Ba3CaMg4Bi8 in I4mm by GGA-PBEsol → ΔHf -0.64 eV per atom
NbRhNi in Amm2 by PET-OMat-S (machine-learned potential) → volume per atom 14.4 Å3/atom
HfSnS2Se2 in P2/m by r2SCAN+D3(BJ) → volume per atom 24.5 Å3/atom
Cd3Zn5S2Te6 in Cm, Ga atom occupying a Cd lattice site (next to 1 S and 3 Te), substituted fraction x = 1/6 by r²SCAN → unit-cell parameter a 28.99 Å, b lattice parameter 4.294 Å, lattice constant c 7.546 Å, average distance from the dopant site to its 4 nearest neighbors 2.626 Å, relative change in mean atomic volume -0.573 %